Computed values

## gaseous V(NtBu)Br3, name: tribromo(tert-butylimido)vanadium
ωB97X-D3(BJ) results
Hirshfeld charge on the V atom: 0.29 e
Hirshfeld charge on the tert-butylimido ligand: 0.05 e
Hirshfeld charge on each Br atom: -0.12 e

## oxygen vacancy (V_O) in amorphous indium tin zinc oxide with In:Sn:Zn = 1:1:1
HSE06 (relaxed in HSE06) results
remark: a learned potential made the glass; probably too shallow; leaves out levels buried in the valence band; some of its traps are shallow in r2SCAN, and may ionise in a larger cell
standard deviation over sites of the filled Kohn-Sham defect level (charge 0): 0.26 eV

## m-ZrO2, nitrogen at the oxygen position neighboring calcium at the zirconium position, charge +2, spin 1/2, on the O site with 3 Zr at a mean 2.09 Å, about C1 symmetry, nucleus: N with 2 O at 1.33 to 1.37 Å, 2 Zr at 2.48 to 2.58 Å and 1 Ca at 2.94 Å, part of the defect and with the most spin
DFT-HSE06 results
principal ¹⁴N hyperfine value (smallest in size): 0.41 MHz
principal ¹⁴N hyperfine value (middle in size): 1.99 MHz
principal ¹⁴N hyperfine value (largest in size): 122 MHz
core-polarization part of the isotropic ¹⁴N hyperfine coupling: -39.7 MHz

## zircon-type HfSiO4, phosphorus at the silicon position neighboring boron at the silicon position, ground-state configuration in each charge state
DD-r2SCAN results
remark: not checked against measurements
transition level above valence band (+1/0): 1.75 eV
pressure coefficient of the transition level's height above the valence band (+1/0): -9 meV/GPa
pressure coefficient of the transition level's depth below the conduction band (+1/0): 33 meV/GPa